GGA-PBE gives a sheet of CdCl₂ an electron effective mass of 0.48 electron masses.
optB88-vdW gives ordered HfS₀.₅Se₁.₅ (P3m1, trigonal) an electron effective mass of 0.47 electron masses.
mBJ gives Cu₂GaAlO₄ (C2/m, monoclinic) an electron effective mass of 0.62 electron masses.
DFT-LDA gives Pb3HfZr2O9 (Cmmm) (remark: doubtful) an electron effective mass of 0.27 electron masses.
Measurements on GaP0.25As0.75 (alloy, F-43m) find an electron mass of 0.15 m_e (5.7e+18 carriers per cm³, 300 K, n-type, reflectivity and Faraday rotation). DFT-LDA predicts that Ga4PAs3 (Amm2) (-3% biaxial strain in the (001) plane) has an electron effective mass of 0.05 electron masses.
GGA-PBEsol predicts that HgMgSnSe₂S₂ (C2, monoclinic) has an electron effective mass of 0.18 electron masses.
GLLB-SC gives PBr3 (P63) (remark: doubtful) an electron effective mass of 1.21 electron masses.
GGA-PBE gives zinc blende AlP (F4̄3m, cubic) ((001) in-plane biaxial strain of +1.6%, no out-of-plane cell relaxation) an electron effective mass of 0.34 electron masses.
GFN1-xTB (tight binding) predicts that GeSi₂N₄ (Pm, monoclinic) ((100) in-plane biaxial strain of +1%, no out-of-plane cell relaxation) (remark: doubtful) has an electron effective mass of 0.81 electron masses.
GGA-PBE gives HfZrTi₂O₈ (C222, orthorhombic) ((100) in-plane biaxial strain of +2%, no out-of-plane cell relaxation) (remark: doubtful) an electron effective mass of 0.87 electron masses.
GGA-PBEsol gives CaPbZrTiO₆ (Pm, monoclinic) ((010) in-plane biaxial strain of +3%, no out-of-plane cell relaxation) (remark: doubtful) an electron effective mass of 1.11 electron masses.
GLLB-SC gives alpha-cristobalite GeO2 (P41212) an electron effective mass of 0.54 electron masses.
DFT-LDA predicts that Mg2GaAl3O8 (C2/m) (-0.8% biaxial strain in the (100) plane) has an electron effective mass of 0.33 electron masses.
rev-vdW-DF2 gives Pb₃ZnSSe₃ (R3m, rhombohedral) an electron effective mass of 0.53 electron masses.
GGA-PBE gives Li₂TaNbO₆ (R3, rhombohedral) ([11̄00] axis strained uniaxially by +4.5%) an electron effective mass of 0.84 electron masses.
GGA-PBE predicts that a sheet of GeS has an electron effective mass of 0.10 electron masses.
r²SCAN+rVV10 predicts that VFeP₂S₆ (C2, monoclinic) (remark: doubtful) has an electron effective mass of 4.24 electron masses.
PBE+D3(BJ) predicts that Ge2SiN4 (Cc) (-1.5% biaxial strain in the (001) plane, other dimensions held) has an electron effective mass of 0.32 electron masses.
RPBE predicts that Si₂As₃PO₁₄ (P1, triclinic) ((001) biaxial strain, ε = +2%) has an electron effective mass of 0.48 electron masses.
GGA-PBE predicts that CsKTeCl₆ (F4̄3m, cubic) (+2% uniaxial deformation along [110], cell otherwise fixed) (remark: doubtful) has an electron effective mass of 0.70 electron masses.
PBEsol+D3 gives defect chalcopyrite CdAl2S4 (I-4) (+1.2% biaxial strain in the (110) plane) an electron effective mass of 0.26 electron masses.
LAK predicts that B1 NaBr ((001) biaxial strain, ε = -3.6%) has an electron effective mass of 0.33 electron masses.
GGA-PBE predicts that PbSi₃O₈ (Cmmm, orthorhombic) has an electron effective mass of 0.29 electron masses.
DFT-LDA gives BiBr₃ (P6₃22, hexagonal) (remark: doubtful) an electron effective mass of 0.36 electron masses.